First-principles data

Formula  Space group  System  Functional  Remark  Result  expt.
ilmenite LiNbO3  -  silicon-for-oxygen substitution, site fraction 1/24  PBEsol  -  calculated widest gap near the Fermi level 2.308 eV; calculated gap between filled and empty levels 0.798 eV  undoped LiNbO3 (R3c): band gap = 4.0 eV (approximate)
Ga2PSb  P1  neutral Ga-on-Sb antisite (site 1 of 2), 32-atom cell  HSE06  -  calculated widest gap near the Fermi level 0.497 eV  -
tetragonal Al2CO  I-42d  -  SCAN  -  calculated widest gap near the Fermi level 2.284 eV; calculated gap between filled and empty levels 2.284 eV  -
orthorhombic BaYAgSSe2  Cmcm  neutral antisite yttrium on the barium sublattice, supercell of 36 atoms  r2SCAN  -  calculated widest gap near the Fermi level 1.664 eV; calculated gap between filled and empty levels 0.000 eV  -
triclinic SnGe8Si3  P1  gallium-for-germanium substitution (site 6 of 8), site fraction 1/16  HSE06  -  calculated widest gap near the Fermi level 0.399 eV; calculated gap between filled and empty levels 0.000 eV  -
Ba2LaRuO6  R-3  neutral Ba vacancy, 30-atom cell  LC-ωPBE  not the ground state; doubtful  calculated widest gap near the Fermi level 4.774 eV  -
Ba2H3Br  P-3m1  O substituting for H (12-fold site), 3.7% O  r2SCAN  -  calculated widest gap near the Fermi level 2.754 eV; calculated gap between filled and empty levels 0.000 eV  -
Li3BiO4  P2/c  F substituting for O (6-fold site), 4.17% F  HSE06  -  calculated widest gap near the Fermi level 1.407 eV; calculated gap between filled and empty levels 1.142 eV; net spin moment of the cell 1 μB; largest spin moment on one atom 0.238 μB  -
tetragonal AgBiCr2O8  I-4  tungsten-for-chromium substitution (site 1 of 2), site fraction 1/8  DD-r2SCANH  -  calculated widest gap near the Fermi level 2.610 eV; calculated gap between filled and empty levels 2.610 eV  -
monoclinic Sr2ScTaO6  C2/m  calcium-for-strontium substitution, site fraction 1/6  r2SCAN  -  calculated widest gap near the Fermi level 4.005 eV; calculated gap between filled and empty levels 4.005 eV  -
orthorhombic Sr2ZnO3  Pnma  -  HSE06  -  calculated widest gap near the Fermi level 4.300 eV; calculated gap between filled and empty levels 4.300 eV  -
rhombohedral KNbO3  -  selenium-for-niobium substitution, site fraction 1/9  B3PW91  -  calculated widest gap near the Fermi level 2.301 eV; calculated gap between filled and empty levels 1.816 eV; net spin moment of the cell 1 μB; largest spin moment on one atom 0.233 μB  -
monoclinic In2Al5P2As5  Cm  -  DD-RSH-CAM  -  calculated widest gap near the Fermi level 1.777 eV; calculated gap between filled and empty levels 1.777 eV  -
rhombohedral Mn3WO6  R3  silver-for-manganese substitution (site 2 of 3), site fraction 1/12  PBEsol  -  calculated widest gap near the Fermi level 0.348 eV; calculated gap between filled and empty levels 0.000 eV  -
orthorhombic Al3As2Sb  Pmn2_1  beryllium-for-aluminum substitution (next to 4 As), site fraction 1/12  r2SCAN+D3(BJ)  -  calculated widest gap near the Fermi level 0.837 eV; calculated gap between filled and empty levels 0.000 eV  -
GaSF  -  germanium-for-gallium substitution in a sheet, site fraction 1/12  r2SCAN  -  calculated widest gap near the Fermi level 2.115 eV; calculated gap between filled and empty levels 0.924 eV  -